{"formula": "clean Cu(111) single-crystal surface", "case": "ordered monolayer of the thiol C2H6S (R-SH → RS* + ½ H2, R = ethyl)", "xc": "optB88-vdW on rev-vdW-DF2 geometries", "remark": "this kind of calculation missed its lab check; without the metal adatoms that real thiolates bind", "most stable coverage by energy per molecule (among 3.64, 4.55 and 5.21) [molecules/nm²]": 4.55}
{"formula": "HfO2(001) (monoclinic, clean surface)", "case": "ordered monolayer of the thiol C11H24OS (R-SH → RS* + H*, R = 11-hydroxyundecyl, H* on a surface anion)", "xc": "BEEF-vdW on rev-vdW-DF2 geometries", "remark": "this kind of calculation missed its lab check; at one density or more, includes a rearrangement of the surface", "most favorable packing density by energy per molecule (2.53 or 3.79) [molecules/nm²]": 2.53}